First-principles data

DFT-r2SCAN predicts that InCl3 (C2/m, No. 12) has an electronic part of the relative permittivity at the r²SCAN level of 2.99.